Within r2SCAN, a (010)-oriented surface of NaCoNi₂O₆ in No. 12 (12.5 Å thin film) is found to have a surface energy per unit area of 1.55 J m-2.

Within r2SCAN, Al2SSe2 in Imm2 is found to have a calculated widest gap in the density of states around E_F of 2.745 eV and a calculated energy gap between occupied and unoccupied states of 2.745 eV.

Within r2SCAN, a Sb(Si) center in W₂Mo₄C₅Si in No. 156 (substitution level 1/4) is found to have a cell length a of 2.940 Å, a c of 17.99 Å, a mean dopant-site bond length (CN = 6) of 2.643 Å and a lattice volume change on a per-atom basis of 1.349 %.

Zr₃Pt₄As₄ in No. 121 was studied in r2SCAN, where its ΔH_f equals -0.94 eV atom⁻¹.

A Rb(Cs) center in Cs₂HgF₄ in No. 139 (25% Rb-doped) was studied in HSE06, where its cell length a equals 4.672 Å, its c equals 14.40 Å, its mean dopant-site bond length (CN = 9) equals 3.136 Å and its lattice volume change on a per-atom basis equals -1.872 %.

A (101)-oriented surface of Ti₂Ge in No. 129 (9.7 Å thin film) was studied in HSE06, where its DOS near E_F (about ±0.2 eV) equals 0.656 states/eV per atom.

A Pb(Sb) center (3-fold site) in a sheet of Sc₂Sb₂Se₃Te₃ (12.5% Pb-doped) was studied in PBEsol (remark: doubtful), where its workfunction equals 4.89 eV.

Pb substituting for Al (site 3 of 3) in HfNi4Al3 in P4/mmm (1 in 12) was studied in mBEEF, where its DOS near E_F (about ±0.4 eV) equals 0.507 states/eV per atom.

BaSc4Al5 in P4/mmm was studied in r2SCAN, where its DOS near E_F (about ±0.4 eV) equals 0.556 states/eV per atom.

Within PBEsol, Al₅InP₂As₃Sb in No. 25 is found to have an atomic volume of 23.8 Å³/atom.

Within PBEsol, Ti₃NbNiCu₃ in No. 25 is found to have a ΔH_f of -0.15 eV atom⁻¹.

A Pt(Ti) center in TiPdGe in No. 157 (substitution level 1/9) was studied in r2SCAN, where its substitution energy equals 1.63 eV.

PdB₁₁Si₄ in No. 1 (middle dopant–dopant configuration) was studied in PBEsol, where its calculated energy gap between occupied and unoccupied states equals 0.000 eV.

A (100)-oriented film of Y₂RhSi₂ (roughly 13 angstroms thick, using the ordered phase's crystallographic axes, outermost yttrium atoms replaced by lutetium) was studied in r2SCAN, where its workfunction equals 3.65 eV.

Within rVV10, CoMg4 in Pm-3m is found to have a compression modulus of 40 GPa.

A Lu(Ba) center in BaCa₂ZnSe₄ in No. 63 (25% Lu-doped) was studied in CAM-B3LYP, where its calculated widest gap in the density of states around E_F equals 2.624 eV and its calculated energy gap between occupied and unoccupied states equals 0.000 eV.

A (110)-oriented film of Sc₂NiGa (roughly 9 angstroms thick, using the ordered phase's crystallographic axes, outermost nickel atoms replaced by cobalt) was studied in r2SCAN, where its workfunction equals 3.76 eV.

Within r2SCAN, Cd₆SSe₂Te₃ in No. 21 is found to have a cell length a of 6.316 Å, a b-axis lattice constant of 18.94 Å and a c of 6.280 Å.

YCu₄Al₂ in No. 139 was studied in r2SCAN+SOC (remark: doubtful: it includes the strain energy of another functional's geometry), where its ΔH_f equals -0.37 eV atom⁻¹.

Within PBEsol, a Te(Cd) center in B1 CdO (25% Te-doped) is found to have a DOS near E_F (about ±0.4 eV) of 0.307 states/eV per atom.

A (110)-oriented surface of MgYNiCu in No. 216 (4.6 Å thin film) was studied in r2SCAN, where its workfunction equals 2.85 eV.

L12 AgCu₃ was studied in r2SCAN (remark: doubtful: two programs disagree under PBEsol), where its index of refraction at 193 nm equals 1.030.

Within r2SCAN+D4, a (11-20)-oriented surface of ordered Ba₀.₅Ca₀.₅As in No. 187 (7.1 Å thin film) (remark: doubtful: the cells may differ in a second way, such as a distortion that only some of them made, so their differences needn't come from the stated change) is found to have a surface energy per unit area of 0.90 J m-2.

Within HSE06, Te substituting for Se in Y3Se2 in P-3m1 (1 in 14) is found to have a substitution energy of 1.12 eV.

Within PBE0-1/3, a Cr(Zn) center in stannite-type Cu₂ZnSiTe₄ (substitution level 1/4) (remark: doubtful: the run may have ended in a false, metastable or unconverged electronic or spin state) is found to have a calculated widest gap in the density of states around E_F of 0.883 eV and a calculated energy gap between occupied and unoccupied states of 0.000 eV. Experiment gives undoped Cu2ZnSiTe4 (tetragonal, I-42m) a band gap of 1.47 eV.

Within r2SCAN, a neutral Cu(Ni) center in Ba₂NiCu in No. 160 (28 atoms per supercell, pure elements as reference) is found to have a formation energy E_f of -0.15 eV.

The (100) surface of NbZnGa in P4/nmm (5.5 Å film) was studied in r2SCAN+SOC, where its surface energy per unit area equals 2.03 J m-2.

A Ge(In) center in Ti₃InN in No. 221 (25% Ge-doped) was studied in PBEsol (remark: doubtful), where its mean dopant-site bond length (CN = 12) equals 2.868 Å.

Within r2SCAN, a (11-20)-oriented surface of MgSc₄AgZn₂ in No. 166 (4.8 Å thin film) is found to have an average distance from each atom to its closest neighbor of 2.776 Å, a film thickness t from the outermost nuclear positions of 3.347 Å and a minimum nearest-neighbour distance of 2.704 Å.

Within MACE-MPA-0 (machine-learned potential), Ti₂VPt in No. 40 is found to have an atomic volume of 15.3 Å³/atom.

Within r2SCAN, an Y(Sc) center (6-fold site) in Sc₇Cl₁₂ in No. 148 (substitution level 1/14) is found to have a cell length a of 12.90 Å, a c of 8.898 Å, a mean dopant-site bond length (CN = 6) of 2.671 Å and a lattice volume change on a per-atom basis of 1.038 %.

Within HSE06, YbNi2Si2 in I4/mmm is found to have a DOS near E_F (about ±0.2 eV) of 0.497 states/eV per atom.